DFT results

InGaZnO₄ (amorphous, quench rate = 3 K/ps), Ga atom (bonded to 4 O; 2.94 Å from the defect) at interstitial H (charge +1; as a hydroxyl; nearest metals Zn at 2.4 Å, In at 2.6 Å, In at 2.7 Å, In at 2.8 Å and In at 2.8 Å) by HSE06 on r2SCAN geometries (remark: such values missed their lab check; a learned potential made the glass) → quadrupole coupling C_Q of ⁷¹Ga -10.4 MHz
a-Si₃N₄ with 4.3 NH₂/nm² and 4.3 NH/nm², reaction N-H* + Mo(NtBu)2(NMe2)2 → N-Mo(NtBu)2(NMe2)* + HNMe2 (Mo(NtBu)2(NMe2)2 = bis(tert-butylimido)bis(dimethylamido)molybdenum), simulation cell cross-section 2.33 nm² by rev-vdW-DF2//r2SCAN+rVV10 (remark: not checked against measurements; its edge-sharing tetrahedra may be unusually reactive; one patch of a glass that a learned potential made; the slab has a lower form) → reaction energy (from the separated reactants to the separated products) -0.62 eV
gas-phase dissociative ionization e⁻ + Mo(CO)(PMe3) → Mo(PMe3)⁺ + CO + 2 e⁻ by B2GP-PLYP-D3(BJ)//ωB97X-D3(BJ) (remark: not checked against measurements; spin-contaminated) → thermochemical threshold energy at 0 K 6.76 eV
aqueous-phase Si–N bond breaking by HF in silicon nitride modeled by the Si(NHSiH₃)₂(NH₂)-NH₂ cluster, 3 additional explicit waters, etchant concentration 1 mol/L, associative mechanism, alternative to the lowest-energy path located by r2SCAN-D4/SMD//B3LYP-D4 (remark: this method missed its lab check; ωB97M-V's Si-N barriers are far below those from measured etch rates) → Gibbs energy barrier at 25 °C (largest rise from the reactants or any minimum reached first) 24.4 kJ/mol
bare Cu(100), ordered monolayer of the thiol C10H5F17S (R-SH → RS* + ½ H2, R = 1H,1H,2H,2H-perfluorodecyl) by rev-vdW-DF2 (remark: this kind of calculation missed its lab check; without the metal adatoms that real thiolates bind) → packing density with the lowest energy per molecule (out of 2.25, 2.63 and 3.16) 2.63 molecules/nm²
normal O site near the interface of an amorphous Al₂O₃ film on amorphous InGaZn₄O₇, 0.4 Å into the amorphous Al2O3 from interface 2, total charge +1, reaction: O-H → H on another O, sought towards the channel's middle by r2SCAN (remark: one path at one site in one model; not checked against measurements) → forward barrier 0.35 eV, reverse barrier 0.54 eV, reaction energy (final less initial state) -0.19 eV
H-Si(100) (2×1, singly terminated dimer atoms) relative to a-SiO₂ at a surface OH coverage of 4.1 nm⁻², initial uptake of MoCl5 after the inhibitor (dimethylamino)trimethylsilane (100 Pa; a layer with a one-molecule gap in each cell wherever it stays), precursor pressure of 10 Pa by transition-state theory on rev-vdW-DF2//r2SCAN+rVV10 (no better than guessing on published processes) (remark: this method missed its lab check on sticking probabilities; first steps on ideal surfaces, not a film's selectivity; one patch of a glass that a learned potential made; the slab has a lower form; this approach missed its lab check on selectivity) → log10 of the uptake rate on H-terminated Si over that on SiO2 (250 °C) 3.6
the aqueous oxidation of the Ge-Ge bond of GeH(GeH3)F-GeH3 (a cluster model of germanium) by peracetic acid, 3 further explicit waters, etchant at 1 mol/L, multistep oxidation by ωB97M-V/SMD//B3LYP-D4 (remark: this method missed its lab check; ωB97M-V's barriers for Ge and SiGe are far above those from measured etch rates) → gas-phase electronic part of the Gibbs energy barrier at 25 °C 112.9 kJ/mol, continuum solvation part of the Gibbs energy barrier at 25 °C -45.4 kJ/mol, zero-point part of the Gibbs energy barrier at 25 °C -2.0 kJ/mol, thermal enthalpy part of the Gibbs energy barrier at 25 °C -1.1 kJ/mol, entropic (-TΔS) part of the Gibbs energy barrier at 25 °C 58.6 kJ/mol
amorphous In-Ga-Zn oxide (In:Ga:Zn = 5:1:6), Zn atom (with a share of the trapped electrons; neighbours O at 1.98, 1.98 and 1.99 Å; nearest metal In at 2.61 Å; 4.49 Å from the defect) at an O vacancy holding one H (charge -1; as H on metal; the missing O was bonded to 1 In, 1 Ga and 1 Zn; nearest metals Ga at 1.6 Å, In at 2.2 Å, Zn at 2.9 Å, In at 3.3 Å and In at 3.5 Å) by HSE06 ΔSCF on r2SCAN geometries (remark: not checked against measurements; a learned potential made the glass; it may ionize in a larger cell; metals trap two of the electrons, and in HSE06 such forms are almost never as stable as charge +1; without the cell's charged background, about 0.2 eV higher per unit of positive charge) → core-level Zn 2p binding-energy shift (relative to its element's mean in the defect-free film) -0.56 eV
MoP [P-6m2], Cu migration by the vacancy mechanism, on P's site, paired with a vacancy of P by optB86b-vdW on r2SCAN geometries (remark: the same calculation in r2SCAN missed its lab check) → activation energy of diffusion at a fixed vacancy concentration 1.92 eV
K₃Hg₁₁ [Immm], r2SCAN-relaxed structure, a < b < c by HSE06 → ballistic conductance per area (across the (001) plane) 0.245 ×10¹⁵ S/m², ballistic conductance per area (across the (100) plane) 0.277 ×10¹⁵ S/m², ballistic conductance per area (across the (010) plane) 0.234 ×10¹⁵ S/m², ballistic conductance per area (across the (110) plane) 0.272 ×10¹⁵ S/m², ballistic conductance per area (across the (101) plane) 0.280 ×10¹⁵ S/m², ballistic conductance per area (across the (011) plane) 0.249 ×10¹⁵ S/m²
ABC-type thermal ALD of Mo on Mo(110) (A = MoO₂Cl₂, B = CH₃CH₂I, C = H₂), doses: 10 Pa for 2 s then 100 Pa for 10 s then 100 Pa for 10 s, with 5 s purges by a mean-field microkinetic model on r2SCAN+rVV10//rev-vdW-DF2 (worse than guessing on published processes) (remark: this model missed its lab check; saturation is unsure, as dense layers rebuild the surface; no growth of Mo; that may be false, as this functional puts deposition too far uphill; not yet steady) → net Mo growth per cycle (100 °C) 0.0055 atoms/nm²